Computed values

- Al2S2IBr [Cm]: r2SCAN+rVV10 E(VB) − E(VB−1) 0.98 eV
- MgCdSn2As4 [I-4, tetragonal]: r2SCAN+rVV10 shifted to the HSE06 gap n_o(589 nm) 4.11, c-axis refractive index at 589 nm 4.30
- Rb3Ac(BO3)2 [P-3m1, trigonal]: DFT-r2SCAN atomic volume 18 Å³/atom
- LiSbBr6 [C2/m]: r2SCAN+rVV10 shifted to the HSE06 gap calculated absorption edge offset above E_g 0.42 eV, optical absorption edge at 10 μm⁻¹ (direct transitions only) 2.49 eV, direct optical absorption coefficient α at λ = 589 nm 3.4 per μm, η_max of an ideal 0.5 μm thick solar cell (direct transitions only) 19.3 %
- RaMnOsO6 [C2, monoclinic]: r2SCAN+U m*_DOS (electrons) 7.0 m0, effective conduction band density of states (300 K) 4.7e+20 per cm³, splitting between the lowest CB and the next like-spin CB 0.22 eV, valence-band hole effective mass 6.6 m0, density of states effective mass of holes 10 m0, VB effective density of states at 300 K 7.9e+20 per cm³
- LiMnGeO4 [Imma, orthorhombic]: r2SCAN+U unsigned quadrupole coupling constant (QCC) of Mn 26.2 MHz, highest NQR transition frequency for Mn 7.04 MHz, electric field gradient V_zz at Ge 4.87 ×10²¹ V/m², Ge quadrupolar asymmetry parameter η_Q 0.83, unsigned quadrupole coupling constant (QCC) of Ge 23.1 MHz, highest NQR transition frequency for Ge 3.62 MHz
- Ga2GeBi [I-42d, tetragonal]: r2SCAN+rVV10 Ge 4p-band center vs. E_F (occupied states) -2.60 eV, n(Bi 6s) per atom summed over filled states 1.6, Bi 6s-band center vs. E_F (occupied states) -10.64 eV, n(Bi 6p) per atom summed over filled states 3.1, Bi 6p-band center vs. E_F (occupied states) -2.23 eV
- FeSeS [Pmn21]: DFT-HSE06 calculated band gap 1.8 eV
- Na3Th(PO4)(P2O7) [P-1, triclinic]: DFT-r2SCAN ΔH_f -2.8 eV atom⁻¹
- Hf3Zr [Imm2, orthorhombic]: DFT-r2SCAN optical absorption per unit volume of a small spherical particle in water between 400 and 700 nm 11 μm²/μm³, optical absorption per unit volume of a small spherical particle in water between 700 and 1350 nm 4.3 μm²/μm³
- VIr5Al4 [P4/mmm]: DFT-r2SCAN electric field gradient V_zz at V 0.99 ×10²¹ V/m², V quadrupolar asymmetry parameter η_Q 0.09, unsigned quadrupole coupling constant (QCC) of V 1.25 MHz, highest NQR transition frequency for V 0.267 MHz
- V5W4Ru [P4/mmm, tetragonal]: DFT-r2SCAN shear modulus G 88.6 GPa, modulus of elasticity 239 GPa, ν 0.35, crystallographic density D_x 12.7 g/cm^3, bulk modulus of elasticity 264 GPa, elastic anisotropy index Aᵁ 0.49